Calculated properties

Calculations on tantalum cluster (n = 4) on a monolayer MoS<sub>2</sub> support (lowest form found, unreacted with the surface) with GGA-PBEsol (remark: the same calculation in r2SCAN+rVV10 missed its lab check; rests on an intact structure that is metastable against reacting with the surface) yield a binding energy per atom against isolated adatoms (positive if bound) of 2.46 eV, an energy to detach one atom as an isolated adatom of 3.36 eV, an energy per atom relative to the bulk metal of 2.81 eV and a binding energy per atom against free atoms (positive if bound) of 6.13 eV.

With RPBE, we obtain for Ta_3 cluster on the bare TiN(111) surface with Ti as the outermost layer (lowest form found, unreacted with the surface) (remark: the same calculation in r2SCAN+rVV10 missed its lab check; the program warned about an electronic state; the slab's magnetism may be an artefact) a binding energy per atom against isolated adatoms (positive if bound) of 0.86 eV and an energy to detach one atom as an isolated adatom of 1.29 eV.

Calculations on Ni_5 on clean NiAl(110) (lowest form found, unreacted with the surface) with RPBE (remark: the same calculation in r2SCAN+rVV10 missed its lab check) yield a binding energy per atom against isolated adatoms (positive if bound) of 0.30 eV, an energy per atom relative to the bulk metal of 0.60 eV, a binding energy per atom against free atoms (positive if bound) of 3.53 eV and an energy to split into adsorbed clusters of 3 and 2 atoms of 0.84 eV.

With r2SCAN+rVV10, we obtain for a 2-atom Mo cluster on bare β-Si3N4(0001) (lowest form found, unreacted with the surface) (remark: this method missed its lab check; an atom lies within the surface; the surface is metastable, as it has a lower form) a binding energy per atom against isolated adatoms (positive if bound) of 0.07 eV, an energy to detach one atom as an isolated adatom of 0.14 eV, an energy per atom relative to the bulk metal of 0.81 eV and a binding energy per atom against free atoms (positive if bound) of 5.18 eV.

With GGA-PBEsol, we obtain for a 4-atom In cluster on bare GaN(10-10) (lowest form found, unreacted with the surface) (remark: the same calculation in r2SCAN+rVV10 missed its lab check) a binding energy per atom against isolated adatoms (positive if bound) of 0.46 eV, an energy to detach one atom as an isolated adatom of 0.86 eV, a binding energy per atom against free atoms (positive if bound) of 2.61 eV and an energy to split into adsorbed clusters of 2 and 2 atoms of 1.05 eV.

Calculations on a supported Au_3 cluster on bare α-Al<sub>2</sub>O<sub>3</sub>(0001) (lowest form found, unreacted with the surface) with r2SCAN+rVV10 (remark: this method missed its lab check; the flat form isn't level) yield a binding energy per atom against isolated adatoms (positive if bound) of 1.14 eV, an energy to detach one atom as an isolated adatom of 1.27 eV, an energy per atom relative to the bulk metal of 1.46 eV and a binding energy per atom against free atoms (positive if bound) of 2.36 eV.

Calculations on ruthenium cluster (6 atoms) on SiO<sub>2</sub> (α-cristobalite, (101) surface, 4.9 Si-CH<sub>3</sub> per nm²) (lowest form found, unreacted with the surface) with GGA-PBEsol (remark: the same calculation in r2SCAN+rVV10 missed its lab check; rests on an intact structure that is metastable against reacting with the surface) yield a binding energy per atom against isolated adatoms (positive if bound) of 2.90 eV, an energy to detach one atom as an isolated adatom of 3.65 eV, an energy to split into adsorbed clusters of 4 and 2 atoms of 6.27 eV and an energy to split into adsorbed clusters of 3 and 3 atoms of 6.86 eV.

Calculations on tantalum cluster (n = 2) on a monolayer WSe<sub>2</sub> support (lowest form found, unreacted with the surface) with rev-vdW-DF2 (remark: the same calculation in r2SCAN+rVV10 missed its lab check; rests on an intact structure that is metastable against reacting with the surface; the flat form isn't level) yield a binding energy per atom against isolated adatoms (positive if bound) of 1.58 eV, an energy to detach one atom as an isolated adatom of 3.16 eV, an energy per atom relative to the bulk metal of 4.84 eV and a binding energy per atom against free atoms (positive if bound) of 3.42 eV.

With r2SCAN+rVV10, we obtain for Ta3 cluster on Ir(111) (lowest form found, unreacted with the surface) (remark: this method missed its lab check) a binding energy per atom against isolated adatoms (positive if bound) of -0.34 eV, an energy to detach one atom as an isolated adatom of -0.48 eV, an energy per atom relative to the bulk metal of 0.31 eV and a binding energy per atom against free atoms (positive if bound) of 7.99 eV.

Calculations on 2-atom Al nucleus on H-terminated Si(111) (1 H per top Si) (lowest form found, unreacted with the surface) with GGA-PBEsol (remark: the same calculation in r2SCAN+rVV10 missed its lab check; rests on an intact structure that is metastable against reacting with the surface) yield a binding energy per atom against isolated adatoms (positive if bound) of 0.35 eV, an energy to detach one atom as an isolated adatom of 0.71 eV, an energy per atom relative to the bulk metal of 2.09 eV and a binding energy per atom against free atoms (positive if bound) of 1.72 eV.

With GGA-PBEsol, we obtain for a 3-atom Ag cluster on bare β-Mo2N(001) (lowest form found, unreacted with the surface) (remark: the same calculation in r2SCAN+rVV10 missed its lab check) a binding energy per atom against isolated adatoms (positive if bound) of -0.08 eV, an energy per atom relative to the bulk metal of 0.27 eV and a binding energy per atom against free atoms (positive if bound) of 2.82 eV.

Calculations on the Ru_3 cluster on a 1T-PtSe<sub>2</sub> monolayer (lowest form found, unreacted with the surface) with r2SCAN+rVV10 (remark: this method missed its lab check; rests on an intact structure that is metastable against reacting with the surface; the flat form isn't level) yield a binding energy per atom against isolated adatoms (positive if bound) of 0.53 eV, an energy to detach one atom as an isolated adatom of 1.46 eV, an energy per atom relative to the bulk metal of 3.12 eV and a binding energy per atom against free atoms (positive if bound) of 3.55 eV.